Crystal; Space group; Case; Method; Energy relative to the unstrained structure [meV/atom]; Mean in-plane stress (negative in compression) [GPa]
β-Sn; I41/amd; +4.5% biaxial strain in the (001) plane; SevenNet-0 (machine-learned potential); 20.97; 2.381
Pb2SnS2Se; No. 139; +1.5% biaxial strain in the (001) plane, other dimensions held; GGA-PBEsol; 5.176; 2.130
silicon carbide; No. 156; +1.5% biaxial strain in the (0001) plane; PET-OMat-S (machine-learned potential); 7.228; 6.984
3R-copper(I) aluminate; -; -3% biaxial strain in the (0001) plane, other dimensions held; DFT-LDA; 23.09; -13.75